With GLLB-SC, we obtain for GaIn₃P₄ (space group Amm2) (ε_biax = +1.5% in the (001) plane) a mean electron mass of 0.10 electron masses.

With PBE+D3, we obtain for Al₃Ga₅Se₈ (space group P3m1) (ε_biax = +2% in the (0001) plane) a mean electron mass of 0.12 electron masses.

With PBE+SOC, we obtain for hexagonal yttria (space group P3̄m1) (external pressure of 2.5 GPa) a mean electron mass of 0.80 electron masses.

Calculations on ZrSi2O6 (space group C222) (-2.4% biaxial strain in the (001) plane) with LDA yield a mean electron mass of 0.58 electron masses.

With PBE, we obtain for iron sulfarsenide (FeAsS) (space group P2₁/c) (strained +4.5% in shear between [100] and [010]) a mean electron mass of 2.84 electron masses.

With GFN1-xTB (tight binding), we obtain for GeSi₂N₄ (space group Pm) (ε_biax = +1.2% in the (100) plane) a mean electron mass of 0.89 electron masses.

With PBEsol, we obtain for Zr₂PbCaO₆ (space group P4mm) a mean electron mass of 0.49 electron masses.

With PBEsol, we obtain for TiSi₂C₃ (space group P3m1) (biaxially strained by -4.5% in the (0001) plane, cell otherwise fixed) (remark: doubtful: the result may have an error that comes from the set-up or the analysis) a mean electron mass of 0.87 electron masses.

With LDA, we obtain for Rb₃BrI₂ (space group P4/mmm) a mean electron mass of 0.27 electron masses.

Calculations on Sn₃S₅Se (space group P3m1) with PBE+D3(BJ) yield a mean electron mass of 0.36 electron masses.

With PBEsol, we obtain for Nb2O5 (space group Pmm2) (+1% biaxial strain in the (010) plane, other dimensions held) a mean electron mass of 0.58 electron masses. As measured, Nb2O5 (α) has an electron mass of 4 m_e (oxygen-deficient, n-type, Seebeck effect).

With rev-vdW-DF2, we obtain for GeSi₃O₈ (space group Cmmm) (ε_biax = +1.6% in the (001) plane) a mean electron mass of 0.40 electron masses.